DFT results

formula  space group  system  method  result
Ba₃Zr₂PbO₉  P3̄m1, trigonal  -2.25% equibiaxial strain in (0001), other strain components zero  hybrid DFT (HSE06)  calculated Eg^dir 5.237 eV
Sr2Li2AsPO8  Amm2  -  r2SCAN+D3(BJ)  reciprocal of the direction-averaged inverse hole effective mass 2.711 m_e